DFT results

formula & space group & case & method & result \\
\hline
h-BN & P63/mmc & O on N's site, at the measured lattice, charge 0, spin 1/2, about Cs symmetry, nucleus: N with 3 B at 1.43 to 1.46 Å, 2.91 Å from the atom with the most spin, mean of 2 alike & HSE06 & isotropic ¹⁴N hyperfine coupling a 0.74 MHz; axial ¹⁴N hyperfine coupling b (A∥ = a + 2b) 0.13 MHz; quadrupole coupling eQVzz/h of ¹⁴N 0.34 MHz; field-gradient asymmetry η 0.74; net spin on the atom (in its Voronoi cell) 0.003 electrons \\
aluminum nitride (AlN) & - & point defect B$_\text{Al}$, charge +1, spin 1/2, about Cs symmetry, nucleus: N with 1 B at 1.53 Å and 3 Al at 1.95 to 1.99 Å, 3.18 Å from the atom with the most spin & HSE06 & isotropic ¹⁴N hyperfine coupling a 1.54 MHz; axial ¹⁴N hyperfine coupling b (A∥ = a + 2b) 1.15 MHz; quadrupole coupling eQVzz/h of ¹⁴N -1.25 MHz; field-gradient asymmetry η 0.81; net spin on the atom (in its Voronoi cell) 0.019 electrons; net s spin on the atom (in its PAW sphere) 0.001 electrons \\